ordered Sn₂BTe₀.₅Se₀.₅ (P6̄m2) / HSE06 / volume: 20.4 Å³/atom